DFT results

film of tetragonal CuAlSe2(110) on tetragonal Ga2AsP(112) [zincblende (110)], coincidence cell 2
functional: r²SCAN+rVV10 with HSE06 band edges
remark: not checked against measurements
valence offset (film less substrate): -0.50 eV
conduction offset (film less substrate): 0.05 eV

C2/m Ni3Sn4(001) on I-42d MgGeAs2(001)
functional: r²SCAN+rVV10 with HSE06 band edges
remark: this method failed a lab check: a barrier's change between two metals on one substrate
electron barrier: 1.03 eV
hole barrier: 0.48 eV

Cu(001) on SnO2-ended BaSnO3(001) (cubic perovskite structure)
functional: r²SCAN+rVV10
spacing: 1.81 Å

ZnS(110) with a NiSi overlayer
functional: r²SCAN with HSE06 band edges
remark: this method failed a lab check: a barrier's change between two contacts on one III–V crystal; this method failed a lab check: a barrier's change between two nitrides or other such compounds on Si or Ge
electron barrier: 1.55 eV
hole barrier: 1.81 eV

tetragonal Rb2HgO2(001) on top of trigonal La2O3(0001)
functional: r²SCAN+rVV10
work of separation: 0.25 J/m²
shortest distance across: 3.02 Å
interface dipole: -0.67 eV

Pt3Sn(111)/1L SnSe
functional: r²SCAN+rVV10 with HSE06 band edges
remark: the sheet didn't stay whole; this method failed a lab check: a barrier's change between two contacts, against spectra
electron barrier: 0.904 eV
hole barrier: 0.641 eV

CdTe(001) with an Y overlayer
functional: r²SCAN with HSE06 band edges
remark: this method failed a lab check: a barrier's change between two contacts on one III–V crystal; this method failed a lab check: a barrier's change between two nitrides or other such compounds on Si or Ge
electron barrier: -0.13 eV
hole barrier: 1.37 eV

β-Ga2O3/β-Al0.75In0.5Ga0.75O3 heterostructure, (−201) orientation, at the in-plane lattice constant of β-Al0.75In0.5Ga0.75O3
functional: a dielectric-dependent hybrid+SOC
electron barrier from the first layer into the second: 0.372 eV
theoretical first layer's gap: 4.779 eV
theoretical second layer's gap: 4.957 eV

F as an interstitial at the interface of TiN(001) on Si(001), 1.35×10¹⁴ per cm²
functional: r²SCAN
remark: the contact is strongly strained; an idealized interface; this method failed its lab check
segregation energy (from the interior of Si): -2.57 eV
segregation energy (from the interior of TiN): -5.52 eV
partition energy (inside TiN less inside Si): 2.95 eV

rhombohedral Bi(0001) on top of cubic HfC(100)
functional: r²SCAN+rVV10
work of separation: 0.63 J/m²
shortest distance across: 2.54 Å
contact potential: -0.07 eV

AlAsP (P fraction 0.125)/AlAs heterostructure, (001) orientation, at the in-plane lattice constant of GaAs
functional: HSE06+SOC
electron barrier from the first layer into the second: 0.051 eV
hole barrier from the first layer into the second: -0.053 eV
theoretical first layer's gap: 1.974 eV
theoretical second layer's gap: 1.971 eV

V3B2 on InGaP2(001)
functional: r²SCAN
interface energy: 0.46 J/m²

SrZr0.25Hf0.75O3/SrSnO3 heterostructure, (001) orientation, at the in-plane lattice constant of SrSnO3
functional: a dielectric-dependent hybrid+SOC
remark: this method failed a lab check: barrier for electrons
electron barrier from the first layer into the second: -2.090 eV

trigonal PtSe2(0001) on top of cubic CeO2(111)
functional: r²SCAN+rVV10
shortest distance across: 3.23 Å
interface dipole: -0.16 eV

tetragonal ZrSiS(001) on top of γ-Sr2GeSe4(100)
functional: r²SCAN+rVV10
remark: this method failed a lab check: work of separation
work of separation: 0.35 J/m²

γ′-Cu3Al(100)/monoclinic TiS3(001) Schottky contact
functional: r²SCAN+rVV10 with HSE06 band edges
remark: this method failed a lab check: a barrier's change between two metals on one substrate
electron barrier: 0.21 eV
hole barrier: 0.88 eV